First-principles data

O-deficient site (V_O) with added F close to the a-HfO2/a-InGa3Zn2O8 interface, 6.3 Å into the amorphous InGa3Zn2O8 from interface 1
functional: HISS
remark: one site in one model; a nearby site is lower; a lower state of another sort isn't counted; a lower structure may be missing; includes a wider rearrangement of the stack; not checked against measurements
binding energy (positive if bound) relative to a free F atom (Fermi level at the VBM of amorphous InGa3Zn2O8): 3.60 eV
binding energy (positive if bound) relative to a free F atom (Fermi level at mid-gap of amorphous InGa3Zn2O8): 5.51 eV